DFT results

PBEsol+DMFT run on manganese gallium silicide MnGaSi (I4/mmm, #139), -2% biaxial strain parallel to (001) finished: theoretical bandgap energy = 0.00 eV
HSE run on ordered Sr₀.₈Ba₀.₂S (I4/mmm, #139) finished: theoretical bandgap energy = 3.30 eV
r²SCAN run on ordered In₀.₅Ga₀.₅PO₄ (C2, #5) finished: theoretical bandgap energy = 4.34 eV
GGA-PBEsol run on Ta3Cu (Pm-3n), on the lattice of Ta3Au finished: theoretical bandgap energy = 0.00 eV
B1WC run on Na3ClF2 (P-3m1) finished: theoretical bandgap energy = 5.30 eV
GGA-PBEsol run on rubidium tantalum selenide RbTaSe₂ (P-6m2, #187) finished: theoretical bandgap energy = 0.53 eV
HSE run on TiV2RuN2 (Imm2) finished: theoretical bandgap energy = 0.00 eV
r²SCAN run on tantalum palladium phosphide TaPd₂P₂ (P-3m1, #164), in the unit cell of ZrPd₂P₂ finished: theoretical bandgap energy = 0.00 eV
PBE0 run on HfTi2Ru3Al6 (Imm2) (remark: doubtful) finished: theoretical bandgap energy = 1.39 eV
DD-RSH-CAM run on Cu2HgBrCl2I (P1), -0.8% biaxial strain in the (001) plane finished: theoretical bandgap energy = 2.88 eV
HLE17 run on potassium magnesium antimonide KMgSb (P4/nmm, #129) finished: theoretical bandgap energy = 1.80 eV
r²SCAN run on Nb-Pd-Ga compound NbPdGa (Fmm2, #42) finished: theoretical bandgap energy = 0.00 eV